Pt₈Zr (I4/mmm, No. 139) | SG4 | density of states within about 0.2 eV of the Fermi level 0.909 states/eV per atom